Computed values

According to r²SCAN, Eu2O8P2Sr (R-3m, #166) has a magnetic moment of 1.08 μB per atom.